DFT results

## SiHBr3 adsorbed on Mo(110)
detailed balance with unit sticking on rev-vdW-DF2 results
remark: this method missed its lab check on binding energies; some starts fell apart, so it may be short-lived
log10 of the rate constant for desorption in s⁻¹ at 200 °C: 6.1
log10 of the rate constant for desorption in s⁻¹ at 300 °C: 7.8
log10 of the rate constant for desorption in s⁻¹ at 400 °C: 9.0